DFT results

formula & symmetry & system & method & result \\
\hline
orthorhombic WCr (010) & Cmmm, orthorhombic & - & the study of adsorption in BEEF-vdW (on RPBE's structures) & BEEF-vdW ensemble uncertainty in the O adsorption energy 0.18 eV; BEEF-vdW ensemble uncertainty in the N adsorption energy 0.22 eV; BEEF-vdW ensemble standard deviation of E_ads(N) − E_ads(O) 0.28 eV \\
hexagonal AlTi4N3 (0001) & P63/mmc, hexagonal & slab: large & the study of adsorption in BEEF-vdW (on RPBE's structures) & BEEF-vdW ensemble uncertainty in the O adsorption energy 0.37 eV \\
monoclinic CaNiSi (100) & P21/c, monoclinic & - & the study of adsorption in BEEF-vdW (on RPBE's structures) & BEEF-vdW ensemble uncertainty in the O adsorption energy 0.40 eV; BEEF-vdW ensemble uncertainty in the C adsorption energy 0.10 eV; BEEF-vdW ensemble standard deviation of E_ads(C) − E_ads(O) 0.47 eV \\
tetragonal Hf2Sb2H (001) & P-4m2, tetragonal & slab: large & the study of adsorption in BEEF-vdW (on RPBE's structures) & BEEF-vdW ensemble uncertainty in the O adsorption energy 0.67 eV \\
orthorhombic Mn2RhSn3 (001) & Cmmm, orthorhombic & - & the study of adsorption in BEEF-vdW (on RPBE's structures) & BEEF-vdW ensemble uncertainty in the O adsorption energy 0.21 eV \\
orthorhombic MnGaB (010) & Cmmm, orthorhombic & - & the study of adsorption in BEEF-vdW (on RPBE's structures) & BEEF-vdW ensemble uncertainty in the O adsorption energy 0.14 eV; BEEF-vdW ensemble uncertainty in the N adsorption energy 0.27 eV; BEEF-vdW ensemble standard deviation of E_ads(N) − E_ads(O) 0.18 eV \\
YPdSi & Pmmn & (021) surface & the study of adsorption in BEEF-vdW (on RPBE's structures) & BEEF-vdW ensemble uncertainty in the O adsorption energy 0.31 eV \\
Ta2Cr2C3 & R-3m & (10-17) surface, slab: large & the study of adsorption in BEEF-vdW (on RPBE's structures) & BEEF-vdW ensemble uncertainty in the O adsorption energy 0.27 eV \\
cubic MnPtZn2 (110) & Fm-3m, cubic & slab: large & the study of adsorption in BEEF-vdW (on RPBE's structures) & BEEF-vdW ensemble uncertainty in the O adsorption energy 0.25 eV \\
Sc5Sb2Te2 & Cmce & (100) surface & the study of adsorption in BEEF-vdW (on RPBE's structures) & BEEF-vdW ensemble uncertainty in the O adsorption energy 0.56 eV \\
TiTa3B4 & Pmm2 & (111) surface, slab: large & the study of adsorption in BEEF-vdW (on RPBE's structures) & BEEF-vdW ensemble uncertainty in the O adsorption energy 0.24 eV \\
Sr2NiSi & R3m & (0001) surface & the study of adsorption in BEEF-vdW (on RPBE's structures) & BEEF-vdW ensemble uncertainty in the O adsorption energy 0.56 eV \\
tetragonal iron trialuminide (111) & P42/mnm, tetragonal & - & the study of adsorption in BEEF-vdW (on RPBE's structures) & BEEF-vdW ensemble uncertainty in the O adsorption energy 0.35 eV; BEEF-vdW ensemble uncertainty in the N adsorption energy 0.40 eV; BEEF-vdW ensemble standard deviation of E_ads(N) − E_ads(O) 0.20 eV \\
tetragonal yttrium dialuminide (105) & I41/amd, tetragonal & slab: large & the study of adsorption in BEEF-vdW (on RPBE's structures) & BEEF-vdW ensemble uncertainty in the O adsorption energy 0.41 eV \\